interstitial H near the interface of amorphous ZrO2 on amorphous Al2O3, 2.7 Å into the amorphous Al2O3 from interface 1, bonded to 1 O at charge +1, bonded to 1 Al at charge -1 by HISS (remark: one site in one model; shallow levels aren't counted) → stable defect charge at E_F − E_V = 0, with E_V that of a-ZrO2 1 e, equilibrium charge state at E_F = E_C in a-ZrO2 -1 e